Simulation summary

ordered W₀.₃₇₅Mo₀.₆₂₅ in Im-3m by rev-vdW-DF2 -> electronic DOS in a window of about ±0.4 eV centered on the Fermi energy 0.611 states/eV per atom